First-principles data

We ran ωB97X-D3(BJ) on the product complex of the vapor-phase ligand redistribution WOCl4 + AlH3 → WH(O)Cl3 + AlH2Cl (S = 0) and found that its Mayer bond order of the additional Cl–Al bond between the two reactants is 0.66 and its Hirshfeld charge of the first reactant fragment is -0.05 e.
We ran ωB97X-D3(BJ) on the product complex of the vapor-phase ligand redistribution InCl3 + AlH3 → InHCl2 + AlH2Cl (S = 0) and found that its Mayer bond order of the additional Cl–Al bond between the two reactants is 0.78 and its Hirshfeld charge of the first reactant fragment is -0.05 e.
We ran ωB97X-D3(BJ) on the product complex of the gas-phase ligand exchange IrCl3 + AlH3 → IrHCl2 + AlH2Cl (triplet) and found that its Mayer bond order of the additional Cl–Al bond between the two reactants is 0.81, its Hirshfeld charge of the first reactant fragment is -0.21 e and its Nα − Nβ on the first reactant fragment is 1.92.